DFT results

- CaSr<sub>5</sub> (space group P-62m): BEEF-vdW density of states within about 0.4 eV of the Fermi level 1.638 states/eV per atom
- GaFe<sub>2</sub>CrC (space group P4/mmm), neutral vacant carbon site, 30-atom cell: HISS density of states within about 0.4 eV of the Fermi level 0.232 states/eV per atom, spin polarisation near the Fermi level 3.43 %, net spin moment of the cell 50.15 μB, largest spin moment on one atom 2.923 μB
- Ni<sub>8</sub>YLa<sub>3</sub> (space group Cm), neutral vacant lanthanum site (next to 1 La, 12 Ni and 3 Y), 36-atom cell: HSE12s density of states within about 0.4 eV of the Fermi level 0.441 states/eV per atom
- AlNiIrZr (space group F-43m), thallium incorporated on the aluminum sublattice, 1 in 8: r²SCAN density of states within about 0.4 eV of the Fermi level 0.641 states/eV per atom
- Al<sub>3</sub>W (space group Pmm2), neutral vacant aluminum site (site 2 of 3), 32-atom cell: r²SCAN density of states within about 0.4 eV of the Fermi level 0.335 states/eV per atom
- Cu<sub>6</sub>La<sub>2</sub>Sr (space group P6/mmm): rMS-RPBEl density of states within about 0.4 eV of the Fermi level 0.596 states/eV per atom
- InPdPtSc (space group F-43m), cadmium incorporated on the indium sublattice, 1 in 8: HSEsol density of states within about 0.4 eV of the Fermi level 0.378 states/eV per atom
- CaW2B6 (space group Immm), C substituting for B (8-fold site), 1 in 18: optB88-vdW density of states within about 0.4 eV of the Fermi level 0.242 states/eV per atom
- Al<sub>3</sub>Pt<sub>2</sub> (space group P-3m1), zinc incorporated on the aluminum sublattice (11-fold site), 1 in 27: rev-vdW-DF2 density of states within about 0.4 eV of the Fermi level 0.200 states/eV per atom
- Sc<sub>6</sub>Te<sub>5</sub> (space group C2/m): HSEsol+SOC density of states within about 0.4 eV of the Fermi level 0.667 states/eV per atom
- B2 AlIr (space group Pm-3m), nickel incorporated on the iridium sublattice, 1 in 16: PBEsol (remark: doubtful) density of states within about 0.4 eV of the Fermi level 0.295 states/eV per atom
- ordered Ag<sub>5</sub>Te<sub>2</sub>Se<sub>0.5</sub>S<sub>0.5</sub> (space group C2): r²SCAN density of states within about 0.4 eV of the Fermi level 0.380 states/eV per atom, energy of mixing from Ag5Te2Se and Ag5Te2S in the C2/c structure -0.112 meV/atom
- In<sub>5</sub>Ag<sub>9</sub> (space group P3m1), cadmium incorporated on the indium sublattice (site 4 of 5), 20% Cd: r²SCAN density of states within about 0.4 eV of the Fermi level 0.302 states/eV per atom
- Ta4W8PS19Se4 (space group P1): HSE06+D3(BJ) density of states within about 0.4 eV of the Fermi level 0.304 states/eV per atom
- TiMo (space group Pmmn), neutral Mo vacancy (8-fold site), 32-atom cell: r²SCAN density of states within about 0.4 eV of the Fermi level 0.957 states/eV per atom
- In<sub>3</sub>Au<sub>2</sub>CoNi<sub>4</sub> (space group Pm): PBEsol density of states within about 0.4 eV of the Fermi level 0.875 states/eV per atom, spin polarisation near the Fermi level -34.77 %, largest spin moment on one atom 1.655 μB, energy of mixing from Ni4Au3In3 and Ni4Co3In3 in the P2/m structure 20.24 meV/atom
- CuRuNb (space group I4mm), tantalum incorporated on the niobium sublattice, 1 in 9: mBEEF density of states within about 0.4 eV of the Fermi level 0.589 states/eV per atom
- Ir<sub>3</sub>RuLa<sub>2</sub> (space group P6<sub>3</sub>/mmc): r2SCAN-L density of states within about 0.4 eV of the Fermi level 0.783 states/eV per atom
- Sn<sub>2</sub>La<sub>9</sub>Mg (space group P4/mmm), neutral interstitial lanthanum, 24-atom cell: PBEsol density of states within about 0.4 eV of the Fermi level 1.132 states/eV per atom
- SrMgPtGa2 (space group C2), Ba substituting for Sr, 1 in 5: PBEsol density of states within about 0.4 eV of the Fermi level 0.503 states/eV per atom
- In<sub>3</sub>NPSb (space group Cm): HSE06 density of states within about 0.4 eV of the Fermi level 0.097 states/eV per atom
- PdPbCs<sub>2</sub>Cl<sub>6</sub> (space group Fm-3m): MS2 density of states within about 0.4 eV of the Fermi level 0.369 states/eV per atom
- In<sub>2</sub>Ag<sub>2</sub>Ba (space group Cmme), cesium incorporated on the barium sublattice, 1 in 6: r2SCAN+SOC density of states within about 0.4 eV of the Fermi level 0.561 states/eV per atom
- gamma-Ti<sub>3</sub>O<sub>5</sub> (space group C2/c), silicon incorporated on the oxygen sublattice (site 1 of 3), 1 in 20: r2SCAN+rVV10 density of states within about 0.4 eV of the Fermi level 0.577 states/eV per atom